Calculated properties

| compound | space group | case | method | remark | result |
|---|---|---|---|---|---|
| cubic gold (Au) | Fm-3m | Ir diffusion by exchange with a vacancy, Au-site substitutional–vacancy pair, vacancy also on the Au site | PBEsol on r²SCAN geometries | the same calculation in r2SCAN missed its lab check on differences between solutes | activation energy of diffusion with equilibrium vacancies 2.37 eV; activation energy of diffusion at a fixed vacancy concentration 1.71 eV |
| amorphous In-Ga-Zn-O (In:Ga:Zn = 1:4:1) | - | O atom (neighbours Ga at 1.80 Å (which has 4 O), Ga at 1.85 Å (4 O), Ga at 1.93 Å (5 O)), melt-quench model no. 7, without defects, 1 eV smearing, energy calibration from the experimental ZnO peak position | r²SCAN with a full core hole | such values missed their lab check; a learned potential made the glass | onset of the O K-edge absorption (where the cross-section reaches 0.25 Mb) 533.18 eV; centroid of the O K-edge absorption (over 528 to 548 eV) 538.87 eV; peak energy of the O K-edge absorption (1st of 2 peaks) 535.6 eV; peak energy of the O K-edge absorption (2nd of 2 peaks) 543.9 eV |